Simulation summary

Q: What does r2SCAN give for Rb2SnBrClI4 in I4mm (on the lattice of Cs2SnBrClI4)?
A: The average distance from each atom to its closest neighbor is 3.022 Å and the average Rb-site bond length (12 nearest neighbors) is 4.085 Å.

Q: What does PBE give for TiPtNi₂Si₄ in #6 (+1.6% biaxial strain in the (001) plane, other dimensions held)?
A: The average distance from each atom to its closest neighbor is 2.380 Å, the distance from nickel to the closest atom in its first coordination shell is 2.306 Å and the maximum first-shell Ni–neighbour separation r_max is 2.720 Å.

Task: estimate the PBE result for GaP in #186 (on the lattice of InP).
Answer: average distance from each atom to its closest neighbor 2.577 Å and average Ga-site bond length (4 nearest neighbors) 2.580 Å

Task: estimate the PBE result for SnGe in F-43m (+1% uniaxial strain along [111], other dimensions held).
Answer: average distance from each atom to its closest neighbor 2.698 Å, distance from tin to the closest atom in its first coordination shell 2.698 Å and maximum first-shell Sn–neighbour separation r_max 2.706 Å